DFT results

Compound  Space group  System  Theory  Remark  Highest phonon wavenumber at q = 0 (without LO–TO splitting) [cm-1]
GeO3Zr  Amm2, #38  -  PET-OMat-S (machine-learned potential)  without LO-TO splitting  595
NiTi2  Fm-3m  -  MACE-MPA-0 (machine-learned potential)  without LO-TO splitting  205
TlInS2-III  P63/mmc  +2% biaxial strain in the (11-20) plane  MACE-MPA-0 (machine-learned potential)  without LO-TO splitting  273
magnesium cadmium tungsten oxide (MgCdW2O8)  P2, #3  -  CHGNet 0.3.0 (machine-learned potential)  without LO-TO splitting  839